YTa2N4 (space group Pnma); r²SCAN, intrinsic part, bands filled at 300 K; spin Hall conductivity in r2SCAN: -68 ħ/e S/cm; spin Hall conductivity in r2SCAN with the spin along its own flow: 63 ħ/e S/cm
LaIr₂Zn₄ (space group I4/mmm, no. 139); r²SCAN, intrinsic part, bands filled at 300 K; spin Hall conductivity in r2SCAN: 610 ħ/e S/cm; spin Hall conductivity in r2SCAN with the spin along its own flow: 543 ħ/e S/cm
Ca7Bi3O2 (space group I4/mmm); r²SCAN, intrinsic part, bands filled at 300 K; spin Hall conductivity in r2SCAN: -42 ħ/e S/cm; spin Hall conductivity in r2SCAN with the spin along its own flow: 47 ħ/e S/cm
Ta3Ir5 (space group Cmmm); r²SCAN, intrinsic part, bands filled at 300 K (remark: without its moments); spin Hall conductivity in r2SCAN: 213 ħ/e S/cm; spin Hall conductivity in r2SCAN with the spin along its own flow: 102 ħ/e S/cm